Calculated properties

harmonic transition-state theory on RPBE//rev-vdW-DF2 run on reaction Ru(CH3NC(CH3)NCH2)(Me-amd)(CO)2* → Ru(Me-amd)(CO)2* + CH3NC(CH3)NCH2* on Ru(0001), Me-amd: N,N'-dimethylacetamidinate (remark: the barrier may be far too high, as the path may not begin at the reactant's lowest pose; no saddle, as the path falls straight to the products) finished: lg(k_fwd/s⁻¹) at 200 °C = 8.5, lg(k_fwd/s⁻¹) at 300 °C = 9.2, lg(k_fwd/s⁻¹) at 400 °C = 9.8, log10(k_rev/s⁻¹) at 300 °C, per site at unit coverages = 1.8
harmonic transition-state theory on rev-vdW-DF2 run on reaction Mo(EtCp)2* + O* → Mo(cyclo[C(CHCH3)CHCHCHCH])(EtCp)* + OH* on Mo(110) (remark: this method missed its lab check on barriers; the barrier may be too low, as DFT didn't follow the whole path) finished: 200 °C forward rate constant per site at unit coverages, log10(k/s⁻¹) = -8.6, 300 °C forward rate constant per site at unit coverages, log10(k/s⁻¹) = -5.0, 400 °C forward rate constant per site at unit coverages, log10(k/s⁻¹) = -2.4, log10(k_rev/s⁻¹) at 300 °C, per site at unit coverages = 0.2
harmonic transition-state theory on rev-vdW-DF2 run on B2(ads) → 2 B(ads) on Rh(211) (remark: this method missed its lab check on barriers) finished: lg(k_fwd/s⁻¹) at 200 °C = 8.4, lg(k_fwd/s⁻¹) at 300 °C = 9.3, lg(k_fwd/s⁻¹) at 400 °C = 9.8, log10(k_rev/s⁻¹) at 300 °C, per site at unit coverages = -0.8